PBEsol on rescaled r2SCAN geometries gives cubic tungsten (Im-3m, cubic) (remark: not checked against measurements) a bulk ballistic conductance per unit area along [110] at 300 K of 0.907 ×10¹⁵ S/m². r²SCAN predicts that an O atom (bonded to 2 Ga and 1 Zn; 3.70 Å from the defect) at interstitial H (charge -1; as a hydroxyl; nearest metals Ga at 2.5 Å, In at 2.6 Å, Zn at 2.8 Å, In at 3.0 Å and In at 3.1 Å) in low-density a-InGaZnO4 (ρ = 5.24 g/cm³) (remark: not checked against measurements; a learned potential made the glass; metals trap two of the electrons, and in HSE06 such forms are almost never as stable as charge +1; without the cell's charged background, about 0.2 eV higher per unit of positive charge; with the core hole its sign may differ) has an O 1s binding energy shift in the initial-state approximation, relative to the O mean in the pristine film of -0.33 eV and an initial-state O 1s core-level binding energy shift relative to the same atom in the defect-free structure of 0.22 eV. LDA gives rutile TiO2 with 4 interstitial H and 1 Ti vacancy in 16 formula units (lowest arrangement found, stress-free, space group C2/m, the ideal rutile cell's axes a ≤ b) (remark: not checked against measurements; functionals disagree on whether it's polar; undoped rutile TiO2 comes out much too soft; includes local shifts around the defects) an ionic polarization P_ion (nominal charges) of 0.0 μC cm⁻². transition-state theory on rev-vdW-DF2//r2SCAN+rVV10 (no better than guessing on published processes) gives the initial uptake of dicarbonyl(cyclopentadienyl)(ethyl)ruthenium after the inhibitor (dimethylamino)trimethylsilane (100 Pa; a full layer wherever it stays) on clean (0001) surface of ruthenium in comparison with amorphous SiO2 bearing 4.1 OH per square nanometer (precursor at 10 Pa) (remark: this method missed its lab check on sticking probabilities; first steps on ideal surfaces, not a film's selectivity; one patch of a glass that a learned potential made; the slab has a lower form; this approach missed its lab check on selectivity; uptake on Ru(0001) is rough; uptake on SiO2 may be too high) a log10 of the uptake rate ratio of Ru(0001) to SiO2 at 150 °C of 32.0 and a log10 of the uptake rate ratio of Ru(0001) to SiO2 at 250 °C of 25.9.